Calculated properties

formula & symmetry & functional & result \\
\hline
LaAlTa2O8 & Imm2 & DFT-PBEsol & effective mass of electrons 1.25 m₀ \\
TiPt2Ga & P63/mmc & MS0 & heat of formation -0.97 eV/atom \\